formula & method & VBM of the film relative to the substrate [eV] & CBM of the film relative to the substrate [eV] \\
\hline
I4/mmm K$_{2}$MgH$_{4}$(001) on a P6$_{3}$/mmc WSe$_{2}$(0001) substrate & r2SCAN+rVV10 with HSE06 band edges & 0.400 & 3.59 \\